Calculated properties

Formula; Symmetry; Functional; Result
orthorhombic NdLiP4N8; Pnma; r2SCAN shifted to the HSE06 gap; "refractive index at 589 nm (along a) 2.10; refractive index at 589 nm (along b) 2.08; refractive index at 589 nm (along c) 2.07"
monoclinic K3SbCl7; Cm; r2SCAN+rVV10 shifted to the HSE06 gap; "refractive index at 589 nm (at 33° from c) 0.89; refractive index at 589 nm (at 10° from b) 1.67; refractive index at 589 nm (at 49° from a) 1.77"
monoclinic C15H17N3O4S; P2_1; r2SCAN+rVV10 shifted to the HSE06 gap; "refractive index at 589 nm (along b) 1.63; refractive index at 589 nm (nearly perpendicular to the ab plane) 1.78; refractive index at 589 nm (at 7° from a) 1.90"
monoclinic Ca2SbBr; C2/c; r2SCAN+rVV10 shifted to the HSE06 gap; "refractive index at 589 nm (at 15° from a) 2.88; refractive index at 589 nm (along b) 3.01; refractive index at 589 nm (at 49° from c) 3.35"
LiCl3; P21/m; r2SCAN+rVV10 shifted to the HSE06 gap; "refractive index at 589 nm (at 23° from c) 1.62; refractive index at 589 nm (along b) 1.67; refractive index at 589 nm (at 39° from a) 2.10"
orthorhombic lithium aluminum chloride (Li5AlCl8); Cmmm; r2SCAN shifted to the HSE06 gap; "refractive index at 589 nm (along a) 1.72; refractive index at 589 nm (along b) 1.72; refractive index at 589 nm (along c) 1.73"
monoclinic Zn2Si2SbAs3; C2; r2SCAN shifted to the HSE06 gap; "refractive index at 589 nm (perpendicular to the ab plane) 3.94; refractive index at 589 nm (along b) 4.03; refractive index at 589 nm (along a) 4.20"
monoclinic CdNa2Ge2Se6; Cc; r2SCAN+rVV10 shifted to the HSE06 gap; "refractive index at 589 nm (at 26° from c) 2.54; refractive index at 589 nm (at 35° from a) 2.58; refractive index at 589 nm (along b) 2.59"
hexagonal barium manganese sulfide (BaMnS3); P6_3/mmc; r2SCAN shifted to the HSE06 gap; "refractive index at 589 nm (across c) 3.36; refractive index at 589 nm (along c) 4.24"
rhombohedral LaAlB2O6; R-3; r2SCAN shifted to the HSE06 gap; "refractive index at 589 nm (across c) 1.77; refractive index at 589 nm (along c) 1.72"
monoclinic thallium lanthanum bismuth sulfide (Tl3La2BiS6); C2/m; r2SCAN+rVV10 shifted to the HSE06 gap; "refractive index at 589 nm (at 47° from c) 3.14; refractive index at 589 nm (along b) 3.14; refractive index at 589 nm (at 29° from a) 3.18"
triclinic PtSeBr2; P-1; r2SCAN+rVV10 shifted to the HSE06 gap; "refractive index at 589 nm (at 32° from c) 3.13; refractive index at 589 nm (at 50° from a) 3.38; refractive index at 589 nm (at 58° from a) 4.44"
CdZn2S3; Cc; r2SCAN shifted to the HSE06 gap; "refractive index at 589 nm (at 9° from c) 2.40; refractive index at 589 nm (along b) 2.41; refractive index at 589 nm (nearly perpendicular to the bc plane) 2.41"
tetragonal PaCrSi2O8; I-4m2; r2SCAN+U shifted to the HSE06 gap; "refractive index at 589 nm (across c) 2.08; refractive index at 589 nm (along c) 2.05"
orthorhombic lithium vanadium chloride (Li2VCl4); Cmmm; r2SCAN+U shifted to the HSE06 gap; "refractive index at 589 nm (along a) 1.76; refractive index at 589 nm (along b) 1.77; refractive index at 589 nm (along c) 1.79"
tetragonal MgAg2SiS4; I-4; r2SCAN shifted to the HSE06 gap; "refractive index at 589 nm (across c) 2.39; refractive index at 589 nm (along c) 2.32"
Li2RhCl6; P21/c; r2SCAN shifted to the HSE06 gap; "refractive index at 589 nm (at 24° from c) 1.91; refractive index at 589 nm (at 56° from a) 2.35; refractive index at 589 nm (along b) 2.51"
monoclinic magnesium cadmium neptunium oxide (MgCd2NpO6); P2_1/c; r2SCAN shifted to the HSE06 gap; "refractive index at 589 nm (at 60° from a) 2.15; refractive index at 589 nm (along b) 2.19; refractive index at 589 nm (at 25° from c) 2.19"
tetragonal AlCuAt4; I-4; r2SCAN shifted to the HSE06 gap + SOC; "refractive index at 589 nm (across c) 2.64; refractive index at 589 nm (along c) 2.71"
triclinic C12H28Cl2CuN4O2; P-1; r2SCAN+rVV10 shifted to the HSE06 gap; "refractive index at 589 nm (at 9° from c) 1.63; refractive index at 589 nm (at 27° from b) 1.66; refractive index at 589 nm (at 30° from a) 1.70"
triclinic C13H11N3OS; P-1; r2SCAN+rVV10 shifted to the HSE06 gap; "refractive index at 589 nm (at 28° from c) 1.68; refractive index at 589 nm (at 41° from a) 1.94; refractive index at 589 nm (at 14° from b) 2.03"
orthorhombic Cr2BiSbO8; Cmmm; r2SCAN+U shifted to the HSE06 gap; "refractive index at 589 nm (along a) 2.46; refractive index at 589 nm (along b) 2.34; refractive index at 589 nm (along c) 2.42"
orthorhombic lithium dysprosium zirconium sulfide (LiDyZrS4); Imma; r2SCAN shifted to the HSE06 gap; "refractive index at 589 nm (along a) 2.85; refractive index at 589 nm (along b) 2.58; refractive index at 589 nm (along c) 2.75"
C12H12Na2O14Rb2; P-1; r2SCAN+rVV10 shifted to the HSE06 gap; "refractive index at 589 nm (at 22° from a) 1.53; refractive index at 589 nm (at 39° from b) 1.58; refractive index at 589 nm (at 39° from c) 1.61"